Calculated properties

Within DFT (r2SCAN), an In atom (bonded to 5 O and 1 H; to 6 O without the defect; 1.85 Å from the defect) at an O vacancy holding two H (charge 0; as two H on metals; the missing O was bonded to 1 In and 2 Ga; nearest metals Ga at 1.8 Å, In at 2.1 Å, Ga at 2.5 Å, Zn at 3.3 Å and Ga at 3.4 Å) in amorphous oxide with a metal composition of In:Ga:Zn = 2:3:1 (remark: not checked against measurements; a learned potential made the glass; with the core hole its sign may differ) is found to have an In 1s binding energy shift without final-state effects, relative to the In average in the defect-free film of 0.30 eV and a ΔE$_B$(In 1s, initial state) with respect to the same site in the defect-free cell of 0.27 eV.